DFT results

Task: estimate the rev-vdW-DF2 result for RuO(chd) adsorbed on Ru(0001) (chd: 1,3-cyclohexadiene).
Answer: length of the Ru–O bond in the adsorbed state 1.83 angstrom